First-principles data

* KAlSb4 in Pnma: r2SCAN electronic dielectric permittivity εel (r2SCAN meta-GGA) 11.21
* Pb2IClF2 in P4mm: r2SCAN electronic dielectric permittivity εel (r2SCAN meta-GGA) 4.99
* Hg2CdSeS2 in Cmc2_1: r2SCAN electronic dielectric permittivity εel (r2SCAN meta-GGA) 8.91
* Nb3TeI7 in R3m: r2SCAN electronic dielectric permittivity εel (r2SCAN meta-GGA) 7.93
* RbLiZnO2 in I-4m2: r2SCAN electronic dielectric permittivity εel (r2SCAN meta-GGA) 3.27
* ZnCN2 in I-42d: r2SCAN electronic dielectric permittivity εel (r2SCAN meta-GGA) 3.50
* Al10Si2O19 in Pm: r2SCAN electronic dielectric permittivity εel (r2SCAN meta-GGA) 2.64
* Li4Ca3P4 in Immm: r2SCAN electronic dielectric permittivity εel (r2SCAN meta-GGA) 8.09
* Ta2AsS10 in P2_12_12: r2SCAN electronic dielectric permittivity εel (r2SCAN meta-GGA) 5.41
* Ti2Sn3O10 in Cmm2: r2SCAN electronic dielectric permittivity εel (r2SCAN meta-GGA) 5.03
* RbLuZnSe3 in Cmcm: r2SCAN electronic dielectric permittivity εel (r2SCAN meta-GGA) 5.09
* ordered Mg0.125Cd0.875O in P3m1: r2SCAN electronic dielectric permittivity εel (r2SCAN meta-GGA) 5.64
* CoSbS in P213: r2SCAN electronic dielectric permittivity εel (r2SCAN meta-GGA) 20.73
* Zn3MoN4 in Pmn21: r2SCAN electronic dielectric permittivity εel (r2SCAN meta-GGA) 7.06
* Na2Mg2Si5O13 in C2/m: r2SCAN electronic dielectric permittivity εel (r2SCAN meta-GGA) 2.50
* Cs2CeO3 in Cmc2_1: r2SCAN electronic dielectric permittivity εel (r2SCAN meta-GGA) 3.57
* YInO3 in R-3: r2SCAN electronic dielectric permittivity εel (r2SCAN meta-GGA) 4.06
* AlTe in P-6m2: r2SCAN electronic dielectric permittivity εel (r2SCAN meta-GGA) 6.69
* double perovskite La2MgTiO6: r2SCAN electronic dielectric permittivity εel (r2SCAN meta-GGA) 4.82
* orthorhombic ZnGeN2: r2SCAN electronic dielectric permittivity εel (r2SCAN meta-GGA) 5.52
* Ag2CdSiSe2S2 in C2: r2SCAN electronic dielectric permittivity εel (r2SCAN meta-GGA) 6.47
* Th3N4 in R-3m: r2SCAN electronic dielectric permittivity εel (r2SCAN meta-GGA) 8.05
* Mg3CrN4 in Pmn2_1: r2SCAN electronic dielectric permittivity εel (r2SCAN meta-GGA) 5.43
* ordered Hg0.5Cd0.5S in P3m1: r2SCAN electronic dielectric permittivity εel (r2SCAN meta-GGA) 7.25